Computed values

gas-phase electron-impact dissociative ionization e + V(O)H$_2$ → V(O)H⁺ + H + 2e by ωB97M-V//ωB97X-D3(BJ) (remark: not checked against measurements) => E$_{th}$ (thermochemical, 0 K) 10.60 eV
CdSe (P63mc), I1 stacking fault on (0001) by r²SCAN => dilatation normal to the fault plane 0.003 angstrom, fault-induced potential step ΔV (electron potential energy), crossing towards the cation face -0.027 eV
hydrogen substituting for oxygen (H_O) in a-InGaZnO$_4$ at a low density of 5.53 g/cm³, averaged over 3 sites with In2Ga1 surroundings by HSE (remark: a learned potential made the glass; not checked against measurements) => H incorporation energy per atom in the vacancy, referenced to H$_2$ gas, charge 0 when empty and +1 when filled, Fermi level at the CBM (negative is favorable) 0.15 eV, H incorporation energy per atom in the vacancy, referenced to H$_2$ gas, charge +2 when empty and +1 when filled, Fermi level at the CBM (negative is favorable) -0.99 eV
monoclinic gallia, N$_\text{O}$ defect, threefold-coordinated O site with two tetrahedral Ga neighbors, -1 charge state, free-carrier scattering neglected, defect concentration 1×10²⁰ cm⁻³ by PBEsol (partly with r2SCAN force constants) + T-matrix and Boltzmann transport (remark: the same calculation in r2SCAN missed its lab check on dopants that give free carriers; the longest shear waves are probably too slow) => mean inverse phonon lifetime at 1 THz from the defect mass difference alone 6.8e-05 ns⁻¹
the aqueous oxidation of the Si-Ge bond of Si(OSiH3)2(GeH3)-GeH3 (a cluster model of SiGe under its native oxide) by HO2⁻, 3 further explicit waters, etchant at 1 mol/L, multistep oxidation by ωB97M-V/SMD//B3LYP-D4 (remark: this method missed its lab check; rough, as its top isn't a saddle; ωB97M-V's barriers for Ge and SiGe are far above those from measured etch rates) => Gibbs free energy barrier at 25 °C (largest rise from the reactants or any preceding minimum) 33.5 kJ mol⁻¹, decadic logarithm of the Eyring–Polanyi rate per bond in s⁻¹ at 25 °C with etchant at 1 mol dm⁻³ 6.9, log k$_2$ (Eyring, per bond, k$_2$ in M⁻¹ s⁻¹, 25 °C, infinite dilution) 6.9
Hf(NEt2)4 adsorbed on β-Si3N4(0001) with 6.0 F and 6.0 NH per nm², coverage 0.67 per nm², intact by RPBE-D3//r2SCAN+rVV10 (remark: not checked against measurements) => adsorption energy, negative when adsorption is favourable -0.80 eV
Mo5Si3 (I4/mcm), Si vacancy, the 4a Si site by PBEsol + dilute-defect thermodynamics (remark: not checked against measurements) => E$_f$,eff (low T, stoichiometric composition) 1.64 eV
a-SiO$_2$ (4.1 OH/nm²), bis(cyclopentadienyl)cobalt adsorbed on a full inhibitor layer of bis(dimethylamino)dimethylsilane (bound by SiMe2(NMe2)2 + H* → SiC4H12N* + C2H7N; 2.1 per nm²), less one molecule per cell,, surface cell area 1.45 nm² by rev-vdW-DF2//r2SCAN+rVV10 (remark: not checked against measurements; one patch of a glass that a learned potential made; the reference layer relaxed to a lower form; the slab has a lower form) => adsorption energy for molecular (undissociated) adsorption, negative if favourable -0.61 eV
zinc-blende gallium(III) arsenide, Sb$_\text{As}$ defect, electrically neutral, 1x10^20 defects/cc by r2SCAN + T-matrix and Boltzmann transport (remark: this method missed its lab check) => lattice thermal conductivity κ$_L$ at 300 K in the mass-only approximation for defect scattering 37.4 W m-1 K-1, lattice thermal conductivity at 300 K with defect scattering from force-constant changes only 40.1 W m-1 K-1
wurtzite indium(III) nitride, Ge$_\text{In}$ defect, +1 charge state, 1 × 10²⁰ defects per cm³, excluding scattering by free carriers, isotropic average by r2SCAN + T-matrix and Boltzmann transport (remark: this method missed its lab check on dopants that give free carriers; the defect's scattering is probably a little low) => loss of lattice thermal conductivity (LTC) at 300 K 41 %, increase in thermal resistivity at 300 K 6.0 m K/kW
Ti(CH3C(CH2)CH3)F3 adsorbed on Al-terminated Al3Ti(110) by optB88-vdW//rev-vdW-DF2 (remark: the same calculation in rev-vdW-DF2 missed its lab check) => formation energy relative to Ti(s), CH$_4$(g), HF(g) and H$_2$(g) -3.76 eV
dissociative electron attachment to gas-phase GeHF$_2$ yielding F⁻ and GeHF by ωB97M-V//ωB97X-D3(BJ) (remark: not checked against measurements) => E$_{th}$ (thermochemical, 0 K) 0.43 eV
SiH$_3$ on Ru(0001) in the presence of preadsorbed acac (1.9 ligands/nm²), 1.59 nm² cell, acac: acetylacetonate by RPBE//rev-vdW-DF2 (remark: the same calculation in rev-vdW-DF2 missed its lab check on clean surfaces; a bond is so stretched that an adsorbate may be little more than its pieces) => formation energy relative to SiH$_4$(g) and H$_2$(g) -1.50 eV
MoO$_2$I on Si-terminated tetragonal MoSi$_2$(112) by optB88-vdW//rev-vdW-DF2 (remark: the same calculation in rev-vdW-DF2 missed its lab check on binding energies; the surface itself rearranges) => ΔG$_{ads}$ (harmonic approximation, 200 °C, 10 Pa) -3.47 eV, ΔG$_{ads}$ (harmonic approximation, 300 °C, 10 Pa) -3.16 eV, ΔG$_{ads}$ (harmonic approximation, 400 °C, 10 Pa) -2.86 eV
clean Ir(111) surface, N atom (bonded to 2 C and Si, and to Ir of the surface; one of 2 alike) of intact adsorbed SiMe2(NMe2)2, θ = 0.98 nm⁻² by r2SCAN on r2SCAN+rVV10 geometries => ground-state Bader charge of N -1.40 e, Bader charge on N in the core-hole state, including the charge of the hole -1.28 e, adsorbate's uptake of Bader electrons in response to core ionisation (overstates the charge transfer) 0.50
clean (110)-oriented NiAl surface, S atom (bonded to H and C, and to Ni of the surface) of intact adsorbed MeSH, θ = 1.08 nm⁻² by r2SCAN+rVV10 => bond length d(S-H) 1.35 angstrom, bond length d(S-C) 1.82 angstrom, r(S_ads–Ni_surf) 2.24 angstrom, vertical offset Δz from the highest non-H atom of the pre-adsorption surface 2.3 angstrom
freestanding (111)-oriented film of cubic ZrO$_2$ (P$\bar{4}$3m, 5 cation layers thick), after adsorption of 4 H$_2$O per 45 Å² on each of the two surfaces by one-shot HSE06 on r2SCAN+rVV10 orbitals and geometries (remark: not checked against measurements; the film left that phase as it relaxed, and what it became depends on the search; some molecules are loosely bound and turn easily; sensitive to the arrangement of H; the k-mesh can miss a band edge) => ionization energy (IE) on the side with the higher vacuum energy 6.86 eV, ionisation potential referenced to the lower of the two faces' vacuum levels 6.33 eV, EA (higher-vacuum-level surface) 1.44 eV, electron affinity of the surface with the lower vacuum level 0.91 eV, calculated E$_g$ (counting any surface states) 5.4 eV
one Y atom on suspended single-layer 1H-WS$_2$ with a vacancy cluster of one W plus its six nearest-neighbour S atoms by r2SCAN+rVV10 (remark: not checked against measurements; the empty opening is metastable; leaving the opening costs more) => permeation barrier across the sheet, referenced to the landing site 0.64 eV
amorphous indium-zinc oxide (1:1 In:Zn), O atom (bonded to 3 In and 1 Zn at 1.94 to 2.21 Å), quenched sample no. 1, free of defects by r²SCAN (remark: such values missed their lab check; a learned potential made the glass) => ¹⁷O C_Q 1.48 MHz, asymmetry parameter η of the electric field gradient tensor 0.83
CF$_3$C(O)$_2$CHC(CF$_3$)O(ads) → CHC(CF$_3$)O(ads) + CF$_3$C(O)O(ads) on Rh(111) by rev-vdW-DF2 => transition-state C–C bond length for the bond being broken 1.98 angstrom, modulus of the imaginary harmonic frequency of the transition structure on a rigid slab 411 cm^-1, net atomic Bader charges summed over the adsorbate in the transition state -1.18 e, zero-point energy contribution to the forward activation barrier -0.04 eV
H-passivated Si(100)-2×1 surface with H–Si–Si–H dimers, ordered monolayer of the alkyne C10H18 (Si-H* + R-C≡CH → Si-CH=CHR*, R = octyl), 3.38 molecules/nm², 2 per cell by r2SCAN+rVV10 on rev-vdW-DF2 geometries (remark: this kind of calculation missed its lab check; such changes were mostly too negative) => work function change upon coating (vacuum level shift, no band bending) -0.93 eV
bare Si0.5Ge0.5(100), with buckled dimers (p(2×2)), Cl atom (bonded to Si of the surface) of reacted HCl (split into Cl (on Si) and H (on Ge)), coverage 0.82 per nm² by HSE06 ΔSCF on r2SCAN+rVV10 geometries (remark: not checked against measurements; one random arrangement of the alloy; other products may be lower) => Cl 2p3/2 binding energy shift relative to Cl bonded to H in gas-phase HCl -3.58 eV
baddeleyite-type hafnium dioxide, H$_\text{i}$-F$_\text{O}$ pair, O site type: 3 × Hf at mean 2.08 Å, spin polarization 0 μB at q = +2 and 1 μB at q = +1 by DD-r2SCAN (remark: one charge is never the lowest (negative U); the pair isn't bound at some charges; from an extrapolated curve; such values missed their lab check) => relaxation energy in charge state +1, from the equilibrium geometry of charge state +2 1.03 eV, S$_{HR}$ in charge state +1, from the geometry of charge state +2 28
Mo–Se divacancy in freestanding monolayer 2H-MoSe$_2$ by HSE (remark: such values missed their lab check) => ε(0/+) − E$_v$ 0.19 eV, E$_c$ − ε(0/+) 1.79 eV, charge-state transition energy E(+1/0) on the absolute vacuum scale -5.54 eV, ε(-/0) − E$_v$ 1.00 eV, E$_c$ − ε(-/0) 0.97 eV, charge-state transition energy E(0/-1) on the absolute vacuum scale -4.72 eV